Simulation summary

- As4P3Br3, 2D sheet, ε_xx = +2.4%, other strain components zero, x ∥ shortest lattice vector: HSE06@PBE calculated band gap 1.35 eV
- Zr3Si3N8 in C2: MACE-MPA-0 (machine-learned potential) (remark: without LO-TO splitting) highest zone-center phonon 761 cm⁻¹
- Na3Cr3GeO8 in P2/m: SevenNet-l3i5 (machine-learned potential) volume 11.4 Å³ per atom
- K2SbNbO6 in Fm-3m: DFT-PBE (remark: without LO-TO splitting) highest zone-center phonon 794 cm⁻¹